Compound; Space group; Case; Method; Remark; E_form [eV atom⁻¹]; lab value
CoNi3Ge2Si2; Pm; -; MACE-MPA-0 (machine-learned potential); -; -0.40; -
Mo2Re2SSe7; P3m1; -; rev-vdW-DF2; -; -0.42; -
Ba3CdV2O9; P-3m1; -; PBE; -; -2.40; -
Sr2SnTiO6; Pmm2; -; revPBE; doubtful: it includes the strain energy of another functional's geometry; -2.47; -
HfMoS5; I4mm; -; PBE; -; -0.48; -
Mn2BO4; P2_1/c; -; PBE+U; -; -2.36; -
TaNbW2Si8; Cmmm; 50% unlike-species pairs, Cmmm ordering; PBE; doubtful: it includes the strain energy of another functional's geometry; -0.38; -
GePb2C2; R3m; -; PBE; doubtful: it includes the strain energy of another functional's geometry; 0.98; -
CaPbTi2O6; P4/mmm; -; rSCAN; -; -3.00; -
Li2PdP2O7; Imma; -; rSCAN; doubtful: it includes the strain energy of another functional's geometry; -2.20; -
lead tetrafluorostannate; P2_1; -; PBEsol; doubtful: it includes the strain energy of another functional's geometry; -2.26; -
NaAg2NbS4; I-42m; -; SevenNet-l3i5 (machine-learned potential); -; -0.65; -
PdC6; P6/mmm; -; PBEsol; -; 0.32; -
WMo3Te8; Pmm2; -; optB88-vdW; doubtful: it includes the strain energy of another functional's geometry; -0.10; -
ZrMoCN; R3m; -; PBE; -; -0.74; -
Zr11VO24; Pmm2; -; PBE; -; -3.28; -
Ga2AlN2P; P3m1; -; PBE; -; -0.45; -
GeSc2Se2Te2; Imm2; -; PBE; doubtful: it includes the strain energy of another functional's geometry; -0.95; -
Ag3NiAl4; R3; -; r2SCAN+rVV10; doubtful: it includes the strain energy of another functional's geometry; -0.12; -
Hf2GeSiO8; Pm; -; PBEsol; -; -2.86; -
Pt4SiGe3; Pm; -; r²SCAN; doubtful: it includes the strain energy of another functional's geometry; -0.52; -
Al4HfTiC5; R3m; -; revTPSS; doubtful: it includes the strain energy of another functional's geometry; -0.48; -
Sr3Mn2O8; R-3m; -; r²SCAN; -; -2.56; -
tungstic oxide; P-42_1m; -; r²SCAN; -; -2.31; WO3 (P21/c): formation enthalpy = -201.45 kcal/mol (298 K, yellow form)
CeAgSn; P6_3mc; -; r²SCAN; doubtful: it includes the strain energy of another functional's geometry; -0.56; -
Y2AuAgSb4; P-4m2; -; PBEsol; -; -0.70; -
Nb2W; Fmmm; -; MACE-MPA-0 (machine-learned potential); -; 0.00; -
HfWC; P3m1; -; PBE; -; -0.45; -
HfZr2TiSe8; Amm2; -; PBE; -; -1.17; -
AgRu; P-6m2; -; PET-OMat-S (machine-learned potential); -; 0.57; -
MoReS2Se2; R3m; -; MACE-MPA-0 (machine-learned potential); doubtful: it includes the strain energy of another functional's geometry; -0.46; -
Pt5IrGe2Si; Pm; -; PBE; -; -0.37; -